DFT results

## Zr4Sc2C3 (C2/m)
HISS results
calculated bandgap energy: 0.0 eV

## SiGe (I212121, no. 24)
GGA-PBEsol results
Hill shear modulus: 56.43 GPa
Young's modulus E in the Hill approximation: 137.5 GPa
Poisson's ratio (Hill): 0.218
empirically estimated Vickers hardness: 8.521 GPa
longitudinal wave velocity of the polycrystalline aggregate: 6.312 km/s

## Y6Al2C (Fm-3m, no. 225)
LAK results
E_form: -0.4 eV atom⁻¹

## Bi2O2Se (I4/mmm), -3% biaxial strain in the (110) plane
GGA-PBEsol results
E_strained − E_unstrained: 20.34 meV/atom
mean biaxial stress (tension positive): -6.126 GPa

## GeSi7 (P-4m2, no. 115), +4.5% biaxial strain parallel to (001)
DFT-LDA results
calculated bandgap energy: 0.0 eV

## In3GaNSb3 (Pm)
PET-OMat-S (machine-learned potential) results
Hill shear modulus: 11.73 GPa
Young's modulus E in the Hill approximation: 32.17 GPa
Poisson's ratio (Hill): 0.371
longitudinal wave velocity of the polycrystalline aggregate: 3.176 km/s
transverse wave speed c_T in a polycrystalline solid: 1.437 km/s
θ_D from the mean sound velocity: 157.0 K

## Y3Cu2 (Cmmm, no. 65)
HSE06 hybrid DFT results
density of states within about 0.2 eV of the Fermi energy: 0.657 states/eV per atom

## LiRu2B2 (P4/mbm, no. 127)
GGA-PBEsol results
cell volume per atom: 9 Å^3/atom

## Cs2AuF (R-3m)
HSE06 hybrid DFT results
bulk modulus K: 13 GPa

## Sn2STe (Pmn21, no. 31), in the Ge2STe lattice
HSE06 hybrid DFT results
calculated bandgap energy: 0.0 eV

## ScNbRu4 (F-43m, no. 216)
GGA-PBEsol results
cell volume per atom: 15 Å^3/atom

## NaScMnCl6 (P312)
GGA-PBEsol results
single-crystal elastic constant C44: 8.12 GPa
largest atomic spin magnetic moment: 4.425 μ_B
Poisson's ratio (Hill): 0.301
longitudinal wave velocity of the polycrystalline aggregate: 3.694 km/s
transverse wave speed c_T in a polycrystalline solid: 1.972 km/s
θ_D from the mean sound velocity: 227.0 K